First-principles data

compound; space group; system; functional; remark; result
amorphous In-Zn-O with In:Zn = 1:1; -; "O atom (bonded to 4 In; 3.78 Å from the defect) at interstitial H (charge -1; as a hydroxyl; nearest metals In at 2.5 Å, In at 2.7 Å, In at 2.8 Å, In at 2.8 Å and In at 3.1 Å)"; LAK on r2SCAN geometries; "such values missed their lab check; a learned potential made the glass; it may ionize in a larger cell; metals trap two of the electrons, and in HSE06 such forms are almost never as stable as charge +1"; NQCC C_Q for ¹⁷O -2.97 MHz
H/Ge(110); -; neutral Ga atom on Ge's site, 1.36 nm² simulation cell; RPBE//r2SCAN+rVV10; r2SCAN+rVV10 missed its lab check; "segregation energy from the sixth atomic layer to the top atomic layer, negative if favourable 0.20 eV; E(layer 2) − E(layer 6) 0.08 eV; segregation energy, 6th atomic layer → 3rd atomic layer (negative = favourable) 0.03 eV; energy of the atom in the fourth layer relative to the sixth layer 0.00 eV; ΔE_seg (6th layer → top layer, H from the top-layer site lost as ½ H₂(g)), negative when favorable 0.07 eV"
fluorinated (1̄11) facet of m-ZrO₂ carrying 18.0 F per square nanometre; -; "reaction Zr* + NMe3(g) → Zr(NMe3)* at a top Zr atom (originally bonded to 6 F; already out on the surface, 6.4 Å from its lattice site), restructured surface, 1.33 nm² supercell"; HSE06-D3(BJ)//r2SCAN+rVV10; "not checked against measurements; the surface has many rebuilt forms, and lower ones may exist; the surface is metastable, as it has a lower form"; ΔE_uptake of the ligand -1.75 eV
H-covered Ge(100)-p(2×1) with all dimers doubly occupied (one H per dimer Ge); -; "O atom (in C4H10AlO; bonded to C and Al) of the adsorbed product of the step Ge-H* + AlMe2(OiPr) → Ge-AlMe(OiPr)* + CH4, areal coverage of 0.78 per square nanometer"; PBEsol ΔSCF on r2SCAN+rVV10 geometries; "its lab check passed, but had no case like this; the product may have lower forms"; BE(O 1s) relative to E_vac of the surface prior to adsorption (single-line experimental calibration) 535.87 eV
fluorinated bixbyite In₂O₃(111) with 3.4 F/nm²; -; reaction In* + NMe3(g) → In(NMe3)* at a top In atom (originally bonded to 3 O and 3 F), in-plane supercell area: 1.78 nm2; ωB97M-V//r2SCAN+rVV10; "not checked against measurements; a state may be metastable"; ΔE_uptake of the ligand -0.85 eV
atomic H adsorbed on Ni/Si-terminated NiSi(111) precovered with 5.2 I per nm²; -; 1.16 nm² cell; r2SCAN+rVV10//rev-vdW-DF2; the same calculation in rev-vdW-DF2 missed its lab check on clean surfaces; "formation energy relative to H₂(g) -0.20 eV; change in adsorbate binding energy from the clean surface (positive = weakened, negative = strengthened) 0.54 eV"
diffusion of yttrium in bulk rhodium; -; -; PBEsol; the same calculation in r2SCAN missed its lab check; E_m of the substitutional Y–Rh vacancy pair 1.94 eV
polar orthorhombic (Pca21) ZrO2 with Ca on 6.25% of the cation sites and Nb on 12.5% of the cation sites; -; stress-free, one quasi-random Zr26Nb4Ca2O64 cell, uniform polarization reversal with the polar and spacer layers swapping roles; r2SCAN+rVV10; "this method missed its lab check; real films switch at far lower fields"; "intrinsic coercive field from the maximum slope of the switching path, forward 7.6 MV/cm; intrinsic E_c from the steepest slope of the path (backward) 8.2 MV/cm"
4H-SiC; P6₃mc, #186; S–B defect pair (S_C–B_C), 4H polytype, charge 0, spin 1/2, on the hexagonal site of C and the quasi-cubic site of C, about C1 symmetry, nucleus: S with 4 Si at 2.16 to 2.28 Å, part of the defect, 2.28 Å from the atom with the most spin; PBEsol on HSE06 geometries; probably depends on the cell's size; "e²Qq/h of ³³S 3.57 MHz; Voronoi spin population of the atom 0.024 electrons"
Cl/RuAl(110) (Al–Ru-terminated surface); -; Cl at its most stable site, 1.3 atoms/nm²; BEEF-vdW on rescaled rev-vdW-DF2 geometries; the same calculation in rev-vdW-DF2 missed its lab check on pure metals; reaction energy of HCl(g) → Cl* + ½ H₂(g), negative if exothermic -1.24 eV
amorphous 4:2:3 indium-gallium-zinc oxide; -; O atom (neighbours Zn at 1.91 Å (which has 4 O), In at 2.11 Å (5 O), In at 2.14 Å (6 O), Zn at 2.26 Å (5 O)), undefected host, quenched structure no. 5, broadening width 1 eV, energies corrected to reproduce the experimental peak in ZnO; r2SCAN with half a core hole; "not checked against measurements; a learned potential made the glass"; "O K-edge absorption intensity at the top of peak 1 of 2 (as a cross section) 0.95 Mb; absolute height of the 2nd of 2 peaks in the oxygen K-edge absorption spectrum 0.83 Mb"
reaction AlH(CH3)2* → Al(CH3)2* + H* on Al-terminated θ-CuAl2(001) precovered with 1.1 iPr-amd per nm²; -; 1.83 nm² cell, iPr-amd: N,N'-diisopropylacetamidinate; optB88-vdW//rev-vdW-DF2; this method puts whole depositions too far uphill; ΔE of reaction with adsorbates at infinite separation 0.37 eV
pristine monoclinic ZrO₂(1̄11); -; "surface O atom (bonded to 2 Zr, and to Si of the adsorbate; 0.1 Å above the adsorbate-free surface's top heavy atom) beside reacted SiMe2Cl2 (split into C2H6ClSi (on O and Zr) and Cl (on Zr)), areal coverage of 0.75 per square nanometer"; r2SCAN ΔSCF on r2SCAN+rVV10 geometries; "its lab check passed, but had no case like this; other products may be lower"; "BE(O 1s) relative to E_vac of the surface prior to adsorption (single-line experimental calibration) 536.22 eV; ΔBE(O 1s) vs. the substrate peak 1.08 eV; O 1s initial-state shift vs. the substrate line 0.31 eV; relaxation contribution to the O 1s chemical shift with respect to the substrate peak 0.77 eV"
adlayer of dmap on Al-terminated Ni2Al3(10-11); -; 1.93 nm² cell, dmap: 1-dimethylamino-2-propoxide; rev-vdW-DF2; "not checked against measurements; a forced packing, past saturation"; adlayer energy of formation normalised per adsorbate, 4.7 adsorbates per nm², reference gases CH₄, H₂O, NH₃ and H₂ 3.37 eV
adsorbate-free Si(001)-(2x1); -; band of the symmetric Ge-H stretch of GeH2 bonded to two Ge (one mode per cell) at the reacting site after the step Ge2H6(g) → Ge2H5* + H* (at the two atoms of one dimer (bare Si and bare Ge)), slab model with a cell area of 2.4 nm²; r2SCAN+rVV10; "not checked against measurements; the product may have lower forms"; IR intensity per cell with the field normal to the surface 20 km/mol
clean (110) surface of tungsten; -; "C atom (bonded to H, N and 2 C; one of 2 alike) of intact adsorbed SiH3(NiPr2), areal coverage of 0.88 per square nanometer"; r2SCAN ΔSCF on r2SCAN+rVV10 geometries; "not checked against measurements; partly dissociated, with a bond stretched by over 18%; at best metastable, as a reacted form is lower"; initial-state part of the C 1s shift (relative to C bonded to H, N and 2 C in gaseous SiH3(NiPr2), after adding the adsorbate-free surface's work function) 0.81 eV